Simulation summary

Q: What does DFT (LDA) give for tetragonal ZrSiTe (space group P4/nmm) (remark: doubtful: it relaxed to a cell whose proportions differ from the given one's by over 8%)?
A: The elastic constant C44 is 60.23 GPa, the Poisson's ratio (Voigt–Reuss–Hill average) is 0.195, the v_L (polycrystal) is 4.525 km s⁻¹, the transverse acoustic velocity v_T in polycrystalline form is 2.786 km s⁻¹ and the Debye temperature from elastic constants is 332.9 K.

Q: What does PET-OMat-S (machine-learned potential) give for rhombohedral WTiCN (space group R3m)?
A: The elastic constant C44 is 144.1 GPa, the Poisson's ratio (Voigt–Reuss–Hill average) is 0.293, the v_L (polycrystal) is 6.777 km s⁻¹, the transverse acoustic velocity v_T in polycrystalline form is 3.668 km s⁻¹ and the Debye temperature from elastic constants is 562.0 K.

Q: What does PET-OMAD-S+D3(BJ) (machine-learned potential) give for hexagonal ordered In₀.₅Ga₀.₅Se (space group P6₃mc)?
A: The elastic constant C44 is 8.54 GPa and the Poisson's ratio (Voigt–Reuss–Hill average) is 0.300.

Task: estimate the LAK result for face-centered cubic Au.
Answer: elastic constant C44 16.40 GPa, Poisson's ratio (Voigt–Reuss–Hill average) 0.443, v_L (polycrystal) 2.619 km s⁻¹, transverse acoustic velocity v_T in polycrystalline form 0.838 km s⁻¹ and Debye temperature from elastic constants 106.0 K
In the lab, it shows a C44 of 42 GPa (fcc, 298 K), a Poisson's ratio of 0.42 (fcc), a longitudinal speed of sound of 3.24 km/s (approximate), a transverse speed of sound of 1200 m/s (293 K, hard-drawn) and a Debye temperature of 170 K (3-layer polytype, calorimetric, Debye curve fitted where Cm = half of 3R).